Simulation summary

When the cleavage of the Si–Ge bond by aqueous NH2O⁻ in the Si(GeH3)2(OH)-GeH3 cluster model of SiGe (3 further explicit waters, etchant at 1 mol/L, associative path) is calculated with ωB97M-V/C-PCM//B3LYP-D4 (remark: this method missed its lab check; the change with temperature is unreliable; ωB97M-V's barriers for Ge and SiGe are far above those from measured etch rates), the log10 of the per-bond transition state theory rate in s⁻¹ at 80 °C in 1 M etchant is 7.0. When a substitutional Ir impurity at the Si site (IrSi) in zinc-blende Si0.5Ge0.5 (an ordered alloy, net spin 1 μB at charge 0 and 0 μB at charge -1) is calculated with HISS (remark: the same atoms are lower as another defect; the spin is unsure; this method missed its lab check), the trap level E_t − E_v (0/−) is 1.00 eV and the trap depth E_c − E_t (0/−) is 0.35 eV.